single Mn adatom on 3% biaxially tensile-strained Cu(111); r2SCAN+rVV10; nearest-neighbor Cu distance at the lowest-energy site: 2.47 Å; height above the topmost atom of the clean surface at the most stable adsorption site: 1.94 Å; Bader charge at the lowest-energy site: 0.55 e; unsigned Hirshfeld spin moment of the adatom in its ground-state adsorption site: 4.87 μ_B; ΔE(hcp − fcc): 0.001 eV